Simulation summary

## gaseous PHEt, name: ethylhydridophosphorus
G0W0@ωB97X-D3(BJ)//ωB97X-D3(BJ) results
remark: not checked against measurements
E_B of occupied level 7 (numbered from the HOMO, degenerate levels grouped): 15.2 eV
E_B of occupied level 8 (numbered from the HOMO, degenerate levels grouped): 15.8 eV
E_B of occupied level 9 (numbered from the HOMO, degenerate levels grouped): 18.2 eV
E_B of occupied level 10 (numbered from the HOMO, degenerate levels grouped): 18.8 eV
E_B of occupied level 11 (numbered from the HOMO, degenerate levels grouped): 21.3 eV
E_B of occupied level 12 (numbered from the HOMO, degenerate levels grouped): 24.7 eV

## gaseous OEt, name: ethoxyl radical
G0W0@ωB97X-D3(BJ)//ωB97X-D3(BJ) results
remark: not checked against measurements; a structure keeps a stray imaginary mode
E_B of occupied level 7 (numbered from the HOMO, degenerate levels grouped): 14.8 eV
E_B of occupied level 8 (numbered from the HOMO, degenerate levels grouped): 15.1 eV
E_B of occupied level 9 (numbered from the HOMO, degenerate levels grouped): 15.9 eV
E_B of occupied level 10 (numbered from the HOMO, degenerate levels grouped): 16.3 eV
E_B of occupied level 11 (numbered from the HOMO, degenerate levels grouped): 16.3 eV
E_B of occupied level 12 (numbered from the HOMO, degenerate levels grouped): 17.2 eV

## gaseous ZrF(OH)2, name: fluorodihydroxozirconium
G0W0@ωB97X-D3(BJ)//ωB97X-D3(BJ) results
remark: not checked against measurements
E_B of occupied level 7 (numbered from the HOMO, degenerate levels grouped): 17.3 eV
E_B of occupied level 8 (numbered from the HOMO, degenerate levels grouped): 30.0 eV
E_B of occupied level 9 (numbered from the HOMO, degenerate levels grouped): 34.2 eV
E_B of occupied level 10 (numbered from the HOMO, degenerate levels grouped): 37.2 eV
E_B of occupied level 11 (numbered from the HOMO, degenerate levels grouped): 37.9 eV
E_B of occupied level 12 (numbered from the HOMO, degenerate levels grouped): 38.5 eV

## gaseous Si(nPr), name: propylsilicon
G0W0@ωB97X-D3(BJ)//ωB97X-D3(BJ) results
remark: not checked against measurements
E_B of occupied level 7 (numbered from the HOMO, degenerate levels grouped): 14.1 eV
E_B of occupied level 8 (numbered from the HOMO, degenerate levels grouped): 14.6 eV
E_B of occupied level 9 (numbered from the HOMO, degenerate levels grouped): 15.5 eV
E_B of occupied level 10 (numbered from the HOMO, degenerate levels grouped): 16.1 eV
E_B of occupied level 11 (numbered from the HOMO, degenerate levels grouped): 19.8 eV
E_B of occupied level 12 (numbered from the HOMO, degenerate levels grouped): 22.3 eV

## gaseous NbMe3, name: trimethylniobium
G0W0@ωB97X-D3(BJ)//ωB97X-D3(BJ) results
remark: not checked against measurements
E_B of occupied level 7 (numbered from the HOMO, degenerate levels grouped): 13.8 eV
E_B of occupied level 8 (numbered from the HOMO, degenerate levels grouped): 21.4 eV
E_B of occupied level 9 (numbered from the HOMO, degenerate levels grouped): 39.0 eV

## gaseous MoO2F2, name: difluorodioxomolybdenum
G0W0@ωB97X-D3(BJ)//ωB97X-D3(BJ) results
remark: not checked against measurements
E_B of occupied level 7 (numbered from the HOMO, degenerate levels grouped): 16.9 eV
E_B of occupied level 8 (numbered from the HOMO, degenerate levels grouped): 17.5 eV
E_B of occupied level 9 (numbered from the HOMO, degenerate levels grouped): 29.5 eV
E_B of occupied level 10 (numbered from the HOMO, degenerate levels grouped): 37.0 eV

## gaseous RuI2(CO)4, name: tetracarbonyldiiodoruthenium
G0W0@ωB97X-D3(BJ)//ωB97X-D3(BJ) results
remark: not checked against measurements
E_B of occupied level 7 (numbered from the HOMO, degenerate levels grouped): 11.3 eV
E_B of occupied level 8 (numbered from the HOMO, degenerate levels grouped): 11.5 eV
E_B of occupied level 9 (numbered from the HOMO, degenerate levels grouped): 15.6 eV
E_B of occupied level 10 (numbered from the HOMO, degenerate levels grouped): 17.0 eV
E_B of occupied level 11 (numbered from the HOMO, degenerate levels grouped): 17.4 eV
E_B of occupied level 12 (numbered from the HOMO, degenerate levels grouped): 17.7 eV

## gaseous CH2CHO, name: vinoxy radical
G0W0@ωB97X-D3(BJ)//ωB97X-D3(BJ) results
remark: not checked against measurements
E_B of occupied level 7 (numbered from the HOMO, degenerate levels grouped): 15.9 eV
E_B of occupied level 8 (numbered from the HOMO, degenerate levels grouped): 17.2 eV
E_B of occupied level 9 (numbered from the HOMO, degenerate levels grouped): 19.8 eV
E_B of occupied level 10 (numbered from the HOMO, degenerate levels grouped): 24.0 eV
E_B of occupied level 11 (numbered from the HOMO, degenerate levels grouped): 24.8 eV
E_B of occupied level 12 (numbered from the HOMO, degenerate levels grouped): 32.3 eV

## gaseous Mo(CO)2(PMe3), name: dicarbonyl(trimethylphosphine)molybdenum
G0W0@ωB97X-D3(BJ)//ωB97X-D3(BJ) results
remark: not checked against measurements
E_B of occupied level 7 (numbered from the HOMO, degenerate levels grouped): 13.5 eV
E_B of occupied level 8 (numbered from the HOMO, degenerate levels grouped): 13.8 eV
E_B of occupied level 9 (numbered from the HOMO, degenerate levels grouped): 14.3 eV
E_B of occupied level 10 (numbered from the HOMO, degenerate levels grouped): 14.3 eV
E_B of occupied level 11 (numbered from the HOMO, degenerate levels grouped): 15.0 eV
E_B of occupied level 12 (numbered from the HOMO, degenerate levels grouped): 15.4 eV

## gaseous AlMe(SiH3), name: methyl(silyl)aluminium
G0W0@ωB97X-D3(BJ)//ωB97X-D3(BJ) results
remark: not checked against measurements
E_B of occupied level 7 (numbered from the HOMO, degenerate levels grouped): 14.1 eV
E_B of occupied level 8 (numbered from the HOMO, degenerate levels grouped): 17.6 eV
E_B of occupied level 9 (numbered from the HOMO, degenerate levels grouped): 22.1 eV

## gaseous SiF2(OiPr), name: difluoro(isopropoxo)silicon
G0W0@ωB97X-D3(BJ)//ωB97X-D3(BJ) results
remark: not checked against measurements
E_B of occupied level 7 (numbered from the HOMO, degenerate levels grouped): 14.2 eV
E_B of occupied level 8 (numbered from the HOMO, degenerate levels grouped): 14.3 eV
E_B of occupied level 9 (numbered from the HOMO, degenerate levels grouped): 15.4 eV
E_B of occupied level 10 (numbered from the HOMO, degenerate levels grouped): 15.6 eV
E_B of occupied level 11 (numbered from the HOMO, degenerate levels grouped): 15.7 eV
E_B of occupied level 12 (numbered from the HOMO, degenerate levels grouped): 16.2 eV

## gaseous Mo(O2CH)3, name: tris(formato)molybdenum
G0W0@ωB97X-D3(BJ)//ωB97X-D3(BJ) results
remark: not checked against measurements
E_B of occupied level 7 (numbered from the HOMO, degenerate levels grouped): 13.4 eV
E_B of occupied level 8 (numbered from the HOMO, degenerate levels grouped): 15.6 eV
E_B of occupied level 9 (numbered from the HOMO, degenerate levels grouped): 16.0 eV
E_B of occupied level 10 (numbered from the HOMO, degenerate levels grouped): 16.6 eV
E_B of occupied level 11 (numbered from the HOMO, degenerate levels grouped): 17.0 eV
E_B of occupied level 12 (numbered from the HOMO, degenerate levels grouped): 17.6 eV

## gaseous TiCl3(NC4H8), name: trichloro(pyrrolidino)titanium
G0W0@ωB97X-D3(BJ)//ωB97X-D3(BJ) results
remark: not checked against measurements
E_B of occupied level 7 (numbered from the HOMO, degenerate levels grouped): 12.6 eV
E_B of occupied level 8 (numbered from the HOMO, degenerate levels grouped): 12.7 eV
E_B of occupied level 9 (numbered from the HOMO, degenerate levels grouped): 13.1 eV
E_B of occupied level 10 (numbered from the HOMO, degenerate levels grouped): 13.2 eV
E_B of occupied level 11 (numbered from the HOMO, degenerate levels grouped): 14.2 eV
E_B of occupied level 12 (numbered from the HOMO, degenerate levels grouped): 14.8 eV

## gaseous Ru(allyl)Cl(CO)2, name: (allyl)dicarbonylchlororuthenium
G0W0@ωB97X-D3(BJ)//ωB97X-D3(BJ) results
remark: not checked against measurements
E_B of occupied level 7 (numbered from the HOMO, degenerate levels grouped): 12.2 eV
E_B of occupied level 8 (numbered from the HOMO, degenerate levels grouped): 14.1 eV
E_B of occupied level 9 (numbered from the HOMO, degenerate levels grouped): 15.5 eV
E_B of occupied level 10 (numbered from the HOMO, degenerate levels grouped): 16.0 eV
E_B of occupied level 11 (numbered from the HOMO, degenerate levels grouped): 16.4 eV
E_B of occupied level 12 (numbered from the HOMO, degenerate levels grouped): 17.1 eV

## gaseous SiHFBr2, name: dibromofluorosilane
G0W0@ωB97X-D3(BJ)//ωB97X-D3(BJ) results
E_B of occupied level 7 (numbered from the HOMO, degenerate levels grouped): 16.7 eV
E_B of occupied level 8 (numbered from the HOMO, degenerate levels grouped): 16.8 eV
E_B of occupied level 9 (numbered from the HOMO, degenerate levels grouped): 19.3 eV

## gaseous IrI(CO), name: carbonyliodoiridium
G0W0@ωB97X-D3(BJ)//ωB97X-D3(BJ) results
remark: not checked against measurements; a ground state's spin is unsure
E_B of occupied level 7 (numbered from the HOMO, degenerate levels grouped): 11.1 eV
E_B of occupied level 8 (numbered from the HOMO, degenerate levels grouped): 11.7 eV
E_B of occupied level 9 (numbered from the HOMO, degenerate levels grouped): 11.9 eV
E_B of occupied level 10 (numbered from the HOMO, degenerate levels grouped): 16.6 eV
E_B of occupied level 11 (numbered from the HOMO, degenerate levels grouped): 17.1 eV
E_B of occupied level 12 (numbered from the HOMO, degenerate levels grouped): 19.7 eV

## gaseous GaH(NEtMe), name: (ethylmethylamido)hydridogallium
G0W0@ωB97X-D3(BJ)//ωB97X-D3(BJ) results
remark: not checked against measurements
E_B of occupied level 7 (numbered from the HOMO, degenerate levels grouped): 13.2 eV
E_B of occupied level 8 (numbered from the HOMO, degenerate levels grouped): 13.5 eV
E_B of occupied level 9 (numbered from the HOMO, degenerate levels grouped): 13.7 eV
E_B of occupied level 10 (numbered from the HOMO, degenerate levels grouped): 14.5 eV
E_B of occupied level 11 (numbered from the HOMO, degenerate levels grouped): 15.6 eV
E_B of occupied level 12 (numbered from the HOMO, degenerate levels grouped): 15.9 eV

## gaseous TiCl3(dmp), name: trichloro(3-dimethylaminopropyl)titanium
G0W0@ωB97X-D3(BJ)//ωB97X-D3(BJ) results
remark: not checked against measurements
E_B of occupied level 7 (numbered from the HOMO, degenerate levels grouped): 11.9 eV
E_B of occupied level 8 (numbered from the HOMO, degenerate levels grouped): 12.3 eV
E_B of occupied level 9 (numbered from the HOMO, degenerate levels grouped): 12.7 eV
E_B of occupied level 10 (numbered from the HOMO, degenerate levels grouped): 13.1 eV
E_B of occupied level 11 (numbered from the HOMO, degenerate levels grouped): 13.4 eV
E_B of occupied level 12 (numbered from the HOMO, degenerate levels grouped): 14.0 eV

## gaseous Ru(EtCp)Me(CO), name: carbonyl(ethylcyclopentadienyl)(methyl)ruthenium
G0W0@ωB97X-D3(BJ)//ωB97X-D3(BJ) results
remark: not checked against measurements
E_B of occupied level 7 (numbered from the HOMO, degenerate levels grouped): 12.5 eV
E_B of occupied level 8 (numbered from the HOMO, degenerate levels grouped): 12.7 eV
E_B of occupied level 9 (numbered from the HOMO, degenerate levels grouped): 13.1 eV
E_B of occupied level 10 (numbered from the HOMO, degenerate levels grouped): 13.5 eV
E_B of occupied level 11 (numbered from the HOMO, degenerate levels grouped): 14.0 eV
E_B of occupied level 12 (numbered from the HOMO, degenerate levels grouped): 14.8 eV

## gaseous Si(OSiH3), name: (siloxo)silicon
G0W0@ωB97X-D3(BJ)//ωB97X-D3(BJ) results
remark: not checked against measurements
E_B of occupied level 7 (numbered from the HOMO, degenerate levels grouped): 14.4 eV
E_B of occupied level 8 (numbered from the HOMO, degenerate levels grouped): 14.6 eV
E_B of occupied level 9 (numbered from the HOMO, degenerate levels grouped): 16.4 eV
E_B of occupied level 10 (numbered from the HOMO, degenerate levels grouped): 16.6 eV
E_B of occupied level 11 (numbered from the HOMO, degenerate levels grouped): 19.5 eV
E_B of occupied level 12 (numbered from the HOMO, degenerate levels grouped): 30.4 eV

## gaseous GaMe(OH), name: hydroxo(methyl)gallium
G0W0@ωB97X-D3(BJ)//ωB97X-D3(BJ) results
remark: not checked against measurements
E_B of occupied level 7 (numbered from the HOMO, degenerate levels grouped): 14.3 eV
E_B of occupied level 8 (numbered from the HOMO, degenerate levels grouped): 16.4 eV
E_B of occupied level 9 (numbered from the HOMO, degenerate levels grouped): 22.3 eV
E_B of occupied level 10 (numbered from the HOMO, degenerate levels grouped): 26.1 eV
E_B of occupied level 11 (numbered from the HOMO, degenerate levels grouped): 30.0 eV

## gaseous WBr6, name: tungsten hexabromide
G0W0@ωB97X-D3(BJ)//ωB97X-D3(BJ) results
remark: not checked against measurements
E_B of occupied level 7 (numbered from the HOMO, degenerate levels grouped): 14.5 eV
E_B of occupied level 8 (numbered from the HOMO, degenerate levels grouped): 24.1 eV
E_B of occupied level 9 (numbered from the HOMO, degenerate levels grouped): 24.9 eV

## gaseous Al(NEt2)2, name: bis(diethylamido)aluminium
G0W0@ωB97X-D3(BJ)//ωB97X-D3(BJ) results
remark: not checked against measurements
E_B of occupied level 7 (numbered from the HOMO, degenerate levels grouped): 11.8 eV
E_B of occupied level 8 (numbered from the HOMO, degenerate levels grouped): 12.1 eV
E_B of occupied level 9 (numbered from the HOMO, degenerate levels grouped): 12.5 eV
E_B of occupied level 10 (numbered from the HOMO, degenerate levels grouped): 13.0 eV
E_B of occupied level 11 (numbered from the HOMO, degenerate levels grouped): 13.4 eV
E_B of occupied level 12 (numbered from the HOMO, degenerate levels grouped): 13.7 eV

## gaseous P(NH2)3, name: triaminophosphine
G0W0@ωB97X-D3(BJ)//ωB97X-D3(BJ) results
E_B of occupied level 7 (numbered from the HOMO, degenerate levels grouped): 16.6 eV
E_B of occupied level 8 (numbered from the HOMO, degenerate levels grouped): 17.2 eV
E_B of occupied level 9 (numbered from the HOMO, degenerate levels grouped): 19.4 eV